Task: estimate the PET-MAD-S 1.6 (machine-learned potential) result for CuCd3Ti8 [C2/m, No. 12].
Answer: shear modulus (Hill average) 43.47 GPa, Young's modulus (Hill average) 114.0 GPa, highest zone-centre vibration of the computed cell 278.4 cm⁻¹, Poisson's ratio (Hill average) 0.311, longitudinal speed of sound in a polycrystal 5.047 km/s and transverse speed of sound in a polycrystal 2.641 km/s

Q: What does GGA-PBEsol give for AlZn2NaSeS3 [Cm, No. 8]?
A: The shear modulus (Hill average) is 19.46 GPa, the Young's modulus (Hill average) is 52.55 GPa, the highest zone-centre vibration of the computed cell is 435.8 cm⁻¹, the Poisson's ratio (Hill average) is 0.350, the longitudinal speed of sound in a polycrystal is 4.965 km/s and the transverse speed of sound in a polycrystal is 2.386 km/s.

Q: What does r²SCAN give for RbNaCuP [P21/m]?
A: The shear modulus (Hill average) is 11.24 GPa, the Young's modulus (Hill average) is 28.27 GPa, the Poisson's ratio (Hill average) is 0.258, the longitudinal speed of sound in a polycrystal is 3.262 km/s, the transverse speed of sound in a polycrystal is 1.864 km/s and the elastic Debye temperature is 208.0 K.

Q: What does PET-OMAD-S (machine-learned potential) give for KAlTe2 [C2/c]?
A: The shear modulus (Hill average) is 6.87 GPa, the Young's modulus (Hill average) is 17.69 GPa, the Poisson's ratio (Hill average) is 0.287, the longitudinal speed of sound in a polycrystal is 2.467 km/s, the transverse speed of sound in a polycrystal is 1.349 km/s and the elastic Debye temperature is 136.5 K.

Q: What does MACE-MPA-0 (machine-learned potential) give for Cs4SnPb3Br12 [I4/m]?
A: The shear modulus (Hill average) is 7.27 GPa, the Young's modulus (Hill average) is 19.10 GPa, the highest zone-centre vibration of the computed cell is 163.1 cm⁻¹, the energy of mixing from CsPbBr3 and CsSnBr3 in the P4/mbm structure is 1.687 meV/atom, the Poisson's ratio (Hill average) is 0.313 and the longitudinal speed of sound in a polycrystal is 2.457 km/s.

Q: What does PET-OMAD-S (machine-learned potential) give for CdAg2GeSe3Te [Cm, No. 8]?
A: The shear modulus (Hill average) is 14.15 GPa, the Young's modulus (Hill average) is 38.72 GPa, the Poisson's ratio (Hill average) is 0.368, the longitudinal speed of sound in a polycrystal is 3.393 km/s, the transverse speed of sound in a polycrystal is 1.550 km/s and the elastic Debye temperature is 173.4 K.

Q: What does PET-OMat-S (machine-learned potential) give for Pt2ZnGa2 [P4/mbm]?
A: The shear modulus (Hill average) is 34.68 GPa, the Young's modulus (Hill average) is 95.72 GPa, the elastic constant C11 is 179.6 GPa, the elastic constant C12 is 122.9 GPa, the elastic constant C13 is 117.2 GPa and the elastic constant C33 is 140.7 GPa.

Task: estimate the SevenNet-0 (machine-learned potential) result for MoNbW4Ge4Si8 [Amm2, No. 38].
Answer: shear modulus (Hill average) 57.23 GPa, Young's modulus (Hill average) 156.0 GPa, highest zone-centre vibration of the computed cell 315.3 cm⁻¹, energy of mixing from W2MoGe2Si4 and W2NbGe2Si4 in the Fmm2 structure -2.158 meV/atom, Poisson's ratio (Hill average) 0.362 and longitudinal speed of sound in a polycrystal 5.388 km/s

Q: What does SevenNet-l3i5 (machine-learned potential) give for Co3TaTi2 [P4/mmm, No. 123]?
A: The shear modulus (Hill average) is 17.65 GPa, the Young's modulus (Hill average) is 51.14 GPa, the elastic constant C11 is 181.4 GPa, the elastic constant C12 is 161.3 GPa, the elastic constant C13 is 156.3 GPa and the elastic constant C33 is 187.4 GPa.

Q: What does PET-OMAD-S (machine-learned potential) give for Ga6AgSr [P4/mmm, No. 123]?
A: The shear modulus (Hill average) is 19.00 GPa, the Young's modulus (Hill average) is 51.29 GPa, the elastic constant C11 is 77.66 GPa, the elastic constant C12 is 45.08 GPa, the elastic constant C13 is 43.57 GPa and the elastic constant C33 is 95.30 GPa.

Task: estimate the PET-OMAD-S+D3(BJ) (machine-learned potential) result for ordered Al0.25In0.5Ga0.25Te0.25Se0.25S0.5 [Pm, No. 6].
Answer: shear modulus (Hill average) 20.24 GPa, Young's modulus (Hill average) 52.17 GPa, highest zone-centre vibration of the computed cell 378.6 cm⁻¹, Poisson's ratio (Hill average) 0.289, longitudinal speed of sound in a polycrystal 3.499 km/s and transverse speed of sound in a polycrystal 1.906 km/s

Task: estimate the PET-OMat-S (machine-learned potential) result for Nb6TaHf [Amm2, No. 38].
Answer: shear modulus (Hill average) 21.12 GPa, Young's modulus (Hill average) 60.60 GPa and Poisson's ratio (Hill average) 0.434

Task: estimate the Stillinger-Weber (force field) result for ordered Cd0.25Zn0.5Hg0.25Se [I-4, No. 82].
Answer: shear modulus (Hill average) 26.23 GPa, Young's modulus (Hill average) 68.57 GPa, highest zone-centre vibration of the computed cell 315.6 cm⁻¹, energy of mixing from CdHg3Se4 and CdZn3Se4 in the I-42m structure 4.004 meV/atom, Poisson's ratio (Hill average) 0.307 and longitudinal speed of sound in a polycrystal 3.884 km/s

Task: estimate the MACE-MPA-0 (machine-learned potential) result for Pd2In3Pb [Fmm2].
Answer: shear modulus (Hill average) 21.63 GPa, Young's modulus (Hill average) 58.43 GPa, highest zone-centre vibration of the computed cell 163.4 cm⁻¹, energy of mixing from PdIn2 and PdPb2 in the I4/mcm structure 10.47 meV/atom, Poisson's ratio (Hill average) 0.351 and longitudinal speed of sound in a polycrystal 3.117 km/s

Q: What does GGA-PBEsol give for Ca2GeTe3 [Immm]?
A: The shear modulus (Hill average) is 27.20 GPa, the Young's modulus (Hill average) is 67.78 GPa, the Poisson's ratio (Hill average) is 0.246, the longitudinal speed of sound in a polycrystal is 4.014 km/s, the transverse speed of sound in a polycrystal is 2.329 km/s and the elastic Debye temperature is 248.9 K.

Task: estimate the GGA-PBEsol result for InGaB4As6 [Cm] (remark: doubtful: it relaxed to a cell whose proportions differ from the given one's by over 8%).
Answer: shear modulus (Hill average) 73.41 GPa, Young's modulus (Hill average) 178.2 GPa, highest zone-centre vibration of the computed cell 632.0 cm⁻¹, energy of mixing from GaB2As3 and InB2As3 in the Imm2 structure 9.426 meV/atom, Poisson's ratio (Hill average) 0.214 and Vickers hardness (empirical estimate) 11.09 GPa